When a KHBr$_{2}$(100) slab (I4/mcm) (14.5-Å-thick slab) is calculated with DFT (PBEsol), the electron affinity is 2.3 eV.
When a (110) slab of vanadium gold sulfide V$_{2}$AuS$_{4}$ (Imm2) (12.3-Å-thick slab) is calculated with hybrid DFT (HSE06), the electron affinity is 4.6 eV.
We ran DFT (LDA) on a CsC$_{2}$N$_{5}$(001) slab (C2/c) (12.0-Å-thick slab) and found that its electron affinity is 2.4 eV.
We ran DFT (r2SCAN) on the (010) surface of Pb3SSeTe (P21/m) (8.7 Å film) and found that its electron affinity is 3.4 eV.
When a (010) slab of indium aluminum antimonide InAl$_{2}$Sb$_{3}$ (Cc) (13.3-Å-thick slab) is calculated with DFT (r2SCAN), the electron affinity is 3.9 eV.
We ran DFT (LDA) on a CdPb$_{2}$SSe$_{2}$(010) slab (Imm2) (8.9-Å-thick slab) and found that its electron affinity is 4.1 eV.
When a thin (11$\bar{2}$0)-oriented layer of Sr$_{2}$AsI (~9 Å thick, indexed on the ordered crystal's axes, outermost As replaced by N) is calculated with BEEF-vdW, the electron affinity is 2.3 eV.
We ran hybrid DFT (HSE06) on a (010) slab of cesium gold copper selenide Cs$_{2}$AuCuSe$_{2}$ (C2/m) (8.1-Å-thick slab) and found that its electron affinity is 2.3 eV.